Simulation summary

Rh(acac)3* → Rh(acac)2* + acac* on Rh(100), acac: acetylacetonate / harmonic transition-state theory on RPBE//rev-vdW-DF2 (remark: DFT didn't follow the whole path; the reactant is unbound in this method, so this means little) / 200 °C forward rate constant, log10(k/s⁻¹) 4.7 / 300 °C forward rate constant, log10(k/s⁻¹) 6.1 / 400 °C forward rate constant, log10(k/s⁻¹) 7.2
SiH₃Cl(a) → SiH₂Cl(a) + H(a) on Si-terminated TaSi₂(10-12) predosed to a coverage of 6.5 I atoms/nm², supercell area of 1.53 nm² / harmonic transition-state theory on rev-vdW-DF2 (remark: this method missed its lab check on clean surfaces' barriers; the surface itself rearranges; an adsorbed state may be short-lived; the barrier may be far too high, as the path may not begin at the reactant's lowest pose; the layer rearranges into a higher form than its reference, and a lower one may exist; the search may have missed a lower arrangement of the layer; getting through the layer probably has a higher barrier) / 200 °C forward rate constant, log10(k/s⁻¹) 1.1 / 300 °C forward rate constant, log10(k/s⁻¹) 2.8 / 400 °C forward rate constant, log10(k/s⁻¹) 4.0 / 300 °C reverse rate constant per site at unit coverages, log10(k/s⁻¹) 11.8
the reaction CCH2CHCCCHCHC* → CCHCHCCCHCHC* + H* on Ir(100) / harmonic transition-state theory on optB88-vdW//rev-vdW-DF2 (remark: the same calculation in rev-vdW-DF2 missed its lab check on barriers) / 200 °C forward rate constant, log10(k/s⁻¹) 5.3 / 300 °C forward rate constant, log10(k/s⁻¹) 6.7 / 400 °C forward rate constant, log10(k/s⁻¹) 7.7 / 300 °C reverse rate constant per site at unit coverages, log10(k/s⁻¹) 4.4
the reaction SiH3CH3* → CH3* + SiH3* on Si-terminated Mo5Si3(110) / harmonic transition-state theory on rev-vdW-DF2 (remark: this method missed its lab check on barriers; it probably has a faster way to split) / 200 °C forward rate constant, log10(k/s⁻¹) -5.9 / 300 °C forward rate constant, log10(k/s⁻¹) -2.7 / 400 °C forward rate constant, log10(k/s⁻¹) -0.4 / 300 °C reverse rate constant per site at unit coverages, log10(k/s⁻¹) -4.1 / log10 of the reactive sticking coefficient at 300 °C -8.5
Al(CH₃)₂Cl* → Al(CH₃)Cl* + CH₃* step on a mixed Al/Sc-terminated Al₃Sc(111) slab carrying 8.6 co-adsorbed CH₃ per nm² beforehand, supercell area of 1.16 nm² / harmonic transition-state theory on RPBE//rev-vdW-DF2 (remark: may be too fast, as any rise to the separated fragments isn't counted; the reactant is unbound in this method, so this means little) / 200 °C forward rate constant, log10(k/s⁻¹) -19.9 / 300 °C forward rate constant, log10(k/s⁻¹) -14.5 / 400 °C forward rate constant, log10(k/s⁻¹) -10.7
CH₃C(CH)CH₂(ads) → CH₃C(CH)CH(ads) + H(ads) on Al/Cu-terminated θ-CuAl₂(101) / harmonic transition-state theory on r²SCAN+rVV10//rev-vdW-DF2 (remark: the same calculation in rev-vdW-DF2 missed its lab check on barriers; the surface itself rearranges) / 200 °C forward rate constant, log10(k/s⁻¹) 1.0 / 300 °C forward rate constant, log10(k/s⁻¹) 3.2 / 400 °C forward rate constant, log10(k/s⁻¹) 4.7 / 300 °C reverse rate constant per site at unit coverages, log10(k/s⁻¹) 3.9
the reaction AlI3* → AlI2* + I* on Al-terminated Al3Ti(110) precovered with 8.6 CH3 per nm², 1.4 nm² cell / harmonic transition-state theory on r²SCAN+rVV10//rev-vdW-DF2 (remark: the same calculation in rev-vdW-DF2 missed its lab check on clean surfaces' barriers; the layer has a lower arrangement that the search missed; the layer is metastable; only an estimate, as no saddle converged; may be too fast, as any rise to the separated fragments isn't counted) / 200 °C forward rate constant, log10(k/s⁻¹) -19.5 / 300 °C forward rate constant, log10(k/s⁻¹) -13.9 / 400 °C forward rate constant, log10(k/s⁻¹) -10.0 / log10 γ (reaction probability per gas-phase collision with the surface, no blocking by the layer, 300 °C) -23.4
CH₂C* dissociation to CH₂* and C* over Si-terminated tetragonal MoSi₂ (112) / harmonic transition-state theory on rev-vdW-DF2 (remark: this method missed its lab check on barriers; the surface itself rearranges; the saddle has no imaginary mode on a rigid slab) / 200 °C forward rate constant, log10(k/s⁻¹) -0.6 / 300 °C forward rate constant, log10(k/s⁻¹) 1.8 / 400 °C forward rate constant, log10(k/s⁻¹) 3.5 / 300 °C reverse rate constant per site at unit coverages, log10(k/s⁻¹) 8.7